With rev-vdW-DF2//r²SCAN+rVV10, we obtain for the etch step (*O)2Si(CH3)2 + HF(g) + HF(g) → (*O)SiF(CH3)2 + *OH + HF(g) (HF breaking the Si-O back bond, with a second HF as the proton's relay) on amorphous SiO2 with a surface Si-CH3 density of 4.1 nm⁻² (site: Si, initial bonds: O 1.64 Å, O 1.65 Å, C 1.84 Å, C 1.85 Å, bond broken: 1.65 Å, cell area: 1.45 nm²) (remark: not checked against measurements; may include the release of crowding strain; one patch of a glass that a learned potential made; one site of one small amorphous model) a net energy change from isolated reactants to isolated products of -0.69 eV and an energy of reaction from infinitely separated reactants to surface-bound products prior to desorption of -0.83 eV.
With RPBE//rev-vdW-DF2, we obtain for the reaction MoO(PhEt)* → Mo(PhEt)* + O* on Mo(321) (PhEt: ethylbenzene) (remark: this method puts whole depositions too far uphill) a reaction energy at infinite separation of the adsorbed species of 0.10 eV.
Calculations on the reaction Hf(NMe2)4 → Hf(NMe2)3* + NMe2* (Hf(NMe2)4 = tetrakis(dimethylamido)hafnium) at a full inhibitor layer of diethyl sulfide (bound by Et2S → C2H5S* + C2H5*; 2.5 per nm²) on bare Ru(0001) (1.57 nm² cell) with r²SCAN+rVV10 (remark: not checked against measurements; a product has no bond to the surface, and might desorb; includes a rearrangement of the surface; the inhibitors move aside, over an unknown barrier) yield a reaction energy to the adsorbed products, relative to the separated reactants of 0.05 eV.
Calculations on the reaction Co(tmeda)Cl* + Al(CH3)3Cl* → Co(tmeda)(CH3)Cl* + Al(CH3)2Cl* on Al/Co-terminated CoAl(110) (tmeda: tetramethylethylenediamine) with rev-vdW-DF2 (remark: this method puts whole depositions too far uphill) yield a reaction energy at infinite separation of the adsorbed species of -0.32 eV.